First-principles data

Formula & Symmetry & Functional & Remark & Result \\
\hline
ZnBeS₂ & P4̄m2 & DFT (r2SCAN) & signs depend on the cell's orientation & second harmonic generation (SHG) coefficient d31 -5.00 pm/V \\
Sr4Al6WO16 & I-43m & DFT (r2SCAN) & signs depend on the cell's orientation & second harmonic generation (SHG) coefficient d14 0.21 pm/V \\